Computed values

| Formula | Case | Theory | Remark | Result |
|---|---|---|---|---|
| amorphous InGaZnO_x (In/Ga/Zn molar ratio 1/1/2) | Zn atom (bonded to 4 O at 1.91 to 2.23 Å), pristine structure from quench run 1 | DFT (r2SCAN) | such values missed their lab check; a learned potential made the glass | quadrupole coupling C_Q of ⁶⁷Zn 31.3 MHz; field-gradient asymmetry η 0.25 |
| a-InZnO (In:Zn = 1:5) | Zn atom (bonded to 4 O; 3.92 Å from the defect) at an O vacancy (charge +2; the missing O was bonded to 4 Zn; nearest metals Zn at 2.1 Å, Zn at 2.5 Å, Zn at 2.6 Å, Zn at 2.7 Å and Zn at 3.7 Å) | HSE06 on r²SCAN geometries | such values missed their lab check; a learned potential made the glass; includes a lasting rearrangement of the glass | quadrupole coupling C_Q of ⁶⁷Zn -20.8 MHz |
| amorphous In-Ga-Zn oxide (In:Ga:Zn = 1:3:2) | Zn atom (bonded to 5 O; to 4 O without the defect; 3.79 Å from the defect) at an O vacancy (charge +2; the missing O was bonded to 1 In, 1 Ga and 1 Zn; nearest metals Zn at 1.7 Å, Ga at 2.0 Å, In at 2.3 Å, Ga at 2.6 Å and Ga at 2.8 Å) | LAK on r²SCAN geometries | such values missed their lab check; a learned potential made the glass | quadrupole coupling C_Q of ⁶⁷Zn 22.1 MHz |
| a-GaZnO (Ga:Zn = 5:1) | Zn atom (bonded to 4 O; 3.34 Å from the defect) at an O vacancy holding one H (charge +1; as H on metal; the missing O was bonded to 3 Ga; nearest metals Ga at 2.0 Å, Ga at 2.4 Å, Ga at 2.5 Å, Ga at 3.1 Å and Zn at 3.5 Å) | LAK on r²SCAN geometries | such values missed their lab check; a learned potential made the glass | quadrupole coupling C_Q of ⁶⁷Zn 39.1 MHz |
| amorphous InGaZnO4 with a low mass density of 5.24 g cm⁻³ | Zn atom (neighbours O at 1.91, 1.93 and 2.08 Å; H at 1.61 Å; nearest metal Zn at 2.83 Å; 1.61 Å from the defect) at interstitial H (charge -1; as H on metal; nearest metals Zn at 1.6 Å, Zn at 1.7 Å, Ga at 3.0 Å, In at 3.1 Å and Zn at 3.1 Å) | DFT (r2SCAN) | such values missed their lab check; a learned potential made the glass; usually not the lowest form at this charge; includes a lasting rearrangement of the glass | quadrupole coupling C_Q of ⁶⁷Zn 21.8 MHz; field-gradient asymmetry η 0.16 |
| a-InZnO (In:Zn = 1:2) | Zn atom (bonded to 3 O at 1.94 to 1.95 Å), pristine structure from quench run 2 | DFT (r2SCAN) | such values missed their lab check; a learned potential made the glass | quadrupole coupling C_Q of ⁶⁷Zn 48.0 MHz; field-gradient asymmetry η 0.23 |
| amorphous In-Ga-Zn oxide (In:Ga:Zn = 2:2:1) | Zn atom (bonded to 5 O at 2.00 to 2.25 Å), defect-free, quenched sample 3 | LAK on r²SCAN geometries | such values missed their lab check; a learned potential made the glass | quadrupole coupling C_Q of ⁶⁷Zn 12.7 MHz |
| amorphous InGaZnO_x (In/Ga/Zn molar ratio 1/3/6) | Zn atom (bonded to 4 O; 3.80 Å from the defect) at an O vacancy holding two H (charge +2; as one H on metal and a hydroxyl; the missing O was bonded to 1 In, 1 Ga and 2 Zn; nearest metals Ga at 1.9 Å, Zn at 2.0 Å, Zn at 2.2 Å, In at 3.1 Å and Ga at 3.5 Å) | LAK on r²SCAN geometries | such values missed their lab check; a learned potential made the glass; the sign means little, as η is near 1 | quadrupole coupling C_Q of ⁶⁷Zn 13.7 MHz |
| amorphous In-Ga-Zn oxide (In:Ga:Zn = 4:2:3) | Zn atom (bonded to 4 O; 3.53 Å from the defect) at an O vacancy holding two H (charge +2; as one H on metal and a hydroxyl; the missing O was bonded to 3 In and 1 Zn; nearest metals In at 2.0 Å, Zn at 2.1 Å, In at 2.3 Å, In at 2.7 Å and Ga at 3.1 Å) | LAK on r²SCAN geometries | such values missed their lab check; a learned potential made the glass | quadrupole coupling C_Q of ⁶⁷Zn 16.7 MHz |
| amorphous InGaZnO_x (In/Ga/Zn molar ratio 5/1/3) | Zn atom (bonded to 4 O; 2.94 Å from the defect) at an O vacancy holding one H (charge +1; as H on metal; the missing O was bonded to 1 Ga and 2 Zn; nearest metals Ga at 1.8 Å, Zn at 2.0 Å, Zn at 2.3 Å, Zn at 2.9 Å and Zn at 3.2 Å) | HSE06 on r²SCAN geometries | such values missed their lab check; a learned potential made the glass | quadrupole coupling C_Q of ⁶⁷Zn 25.2 MHz |
| amorphous InGaZnO_x (In/Ga/Zn molar ratio 3/1/1) | Zn atom (bonded to 4 O; to 5 O without the defect; 2.07 Å from the defect) at an O vacancy holding one H (charge +1; as H on metal; the missing O was bonded to 1 In and 3 Zn; nearest metals Zn at 2.0 Å, Zn at 2.1 Å, Zn at 2.4 Å, In at 2.5 Å and In at 3.0 Å) | HSE06 on r²SCAN geometries | such values missed their lab check; a learned potential made the glass | quadrupole coupling C_Q of ⁶⁷Zn -19.4 MHz |
| a-GaZnO (Ga:Zn = 2:1) | Zn atom (bonded to 4 O; 3.10 Å from the defect) at an O vacancy (charge 0; the missing O was bonded to 1 Ga and 2 Zn; nearest metals Zn at 1.3 Å, Ga at 1.8 Å, Zn at 2.8 Å, Ga at 3.0 Å and Zn at 3.1 Å) | LAK on r²SCAN geometries | such values missed their lab check; a learned potential made the glass; includes a lasting rearrangement of the glass | quadrupole coupling C_Q of ⁶⁷Zn 27.6 MHz |
| amorphous InGaZnO_x (In/Ga/Zn molar ratio 3/1/2) | Zn atom (bonded to 4 O; 3.67 Å from the defect) at interstitial H (charge -1; as a hydroxyl; nearest metals Zn at 2.4 Å, Zn at 2.4 Å, Zn at 2.5 Å, In at 2.8 Å and In at 2.9 Å) | HSE06 on r²SCAN geometries | such values missed their lab check; a learned potential made the glass; metals trap two of the electrons, and in HSE06 such forms are almost never as stable as charge +1; the sign means little, as η is near 1 | quadrupole coupling C_Q of ⁶⁷Zn -9.3 MHz |
| amorphous InGaZnO_x (In/Ga/Zn molar ratio 2/1/2) | Zn atom (bonded to 3 O; 3.65 Å from the defect) at interstitial H (charge +1; as a hydroxyl; nearest metals In at 2.6 Å, Zn at 2.7 Å, In at 2.7 Å, In at 2.7 Å and In at 2.8 Å) | LAK on r²SCAN geometries | such values missed their lab check; a learned potential made the glass | quadrupole coupling C_Q of ⁶⁷Zn 56.0 MHz |
| amorphous Ga-Zn oxide (Ga:Zn = 1:1) | Zn atom (bonded to 4 O at 1.92 to 2.08 Å), defect-free, quenched sample 1 | LAK on r²SCAN geometries | such values missed their lab check; a learned potential made the glass | quadrupole coupling C_Q of ⁶⁷Zn 20.7 MHz |
| amorphous InGaZnO_x (In/Ga/Zn molar ratio 5/1/6) | Zn atom (bonded to 5 O; 3.53 Å from the defect) at interstitial H (charge -1; as a hydroxyl; nearest metals In at 2.5 Å, In at 2.6 Å, Zn at 2.6 Å, Zn at 2.7 Å and In at 2.9 Å) | HSE06 on r²SCAN geometries | such values missed their lab check; a learned potential made the glass; it may ionize in a larger cell; metals trap two of the electrons, and in HSE06 such forms are almost never as stable as charge +1; includes a lasting rearrangement of the glass | quadrupole coupling C_Q of ⁶⁷Zn 15.5 MHz |
| a-GaZnO (Ga:Zn = 1:5) | Zn atom (bonded to 4 O; 3.84 Å from the defect) at an O vacancy (charge +2; the missing O was bonded to 1 Ga and 2 Zn; nearest metals Zn at 2.0 Å, Ga at 2.0 Å, Zn at 2.5 Å, Zn at 3.2 Å and Ga at 3.2 Å) | HSE06 on r²SCAN geometries | such values missed their lab check; a learned potential made the glass | quadrupole coupling C_Q of ⁶⁷Zn -7.9 MHz |
| amorphous InGaZnO_x (In/Ga/Zn molar ratio 1/1/4) | Zn atom (bonded to 4 O; 3.08 Å from the defect) at an O vacancy (charge +2; the missing O was bonded to 2 Ga and 1 Zn; nearest metals Zn at 2.6 Å, Ga at 3.0 Å, Zn at 3.1 Å, Ga at 3.1 Å and In at 3.1 Å) | LAK on r²SCAN geometries | such values missed their lab check; a learned potential made the glass; includes a lasting rearrangement of the glass; the sign means little, as η is near 1 | quadrupole coupling C_Q of ⁶⁷Zn 16.7 MHz |
| a-InZnO (In:Zn = 1:3) | Zn atom (bonded to 4 O; 3.12 Å from the defect) at an O vacancy (charge +2; the missing O was bonded to 1 In and 3 Zn; nearest metals Zn at 1.7 Å, In at 2.0 Å, Zn at 2.6 Å, Zn at 3.1 Å and Zn at 3.2 Å) | LAK on r²SCAN geometries | such values missed their lab check; a learned potential made the glass | quadrupole coupling C_Q of ⁶⁷Zn -17.9 MHz |
| amorphous InGaZnO_x (In/Ga/Zn molar ratio 2/3/1) | Zn atom (bonded to 5 O at 1.95 to 2.28 Å), pristine structure from quench run 1 | HSE06 on r²SCAN geometries | such values missed their lab check; a learned potential made the glass; the sign means little, as η is near 1 | quadrupole coupling C_Q of ⁶⁷Zn 17.8 MHz |
| amorphous In-Ga-Zn oxide (In:Ga:Zn = 2:1:1) | Zn atom (bonded to 5 O; 2.74 Å from the defect) at an O vacancy (charge 0; the missing O was bonded to 2 In and 1 Ga; nearest metals Ga at 1.6 Å, In at 1.9 Å, In at 2.6 Å, Zn at 2.7 Å and Zn at 2.9 Å) | DFT (r2SCAN) | such values missed their lab check; a learned potential made the glass | quadrupole coupling C_Q of ⁶⁷Zn 9.0 MHz; field-gradient asymmetry η 0.19 |
| amorphous InGaZnO_x (In/Ga/Zn molar ratio 2/1/3) | Zn atom (bonded to 4 O at 1.88 to 2.09 Å), pristine structure from quench run 2 | LAK on r²SCAN geometries | such values missed their lab check; a learned potential made the glass | quadrupole coupling C_Q of ⁶⁷Zn -25.0 MHz |
| a-InZnO (In:Zn = 1:1) | Zn atom (bonded to 5 O; 2.82 Å from the defect) at an O vacancy (charge 0; the missing O was bonded to 3 In and 1 Zn; nearest metals Zn at 1.8 Å, In at 2.0 Å, In at 2.5 Å, In at 2.7 Å and Zn at 2.8 Å) | LAK on r²SCAN geometries | such values missed their lab check; a learned potential made the glass; the sign means little, as η is near 1 | quadrupole coupling C_Q of ⁶⁷Zn -15.3 MHz |
| amorphous InGaZnO_x (In/Ga/Zn molar ratio 1/2/1) | Zn atom (bonded to 4 O; to 5 O without the defect; 2.11 Å from the defect) at an O vacancy (charge 0; the missing O was bonded to 2 Ga and 1 Zn; nearest metals Ga at 1.5 Å, Ga at 1.6 Å, Zn at 2.1 Å, Zn at 3.4 Å and Ga at 3.5 Å) | LAK on r²SCAN geometries | such values missed their lab check; a learned potential made the glass | quadrupole coupling C_Q of ⁶⁷Zn -25.7 MHz |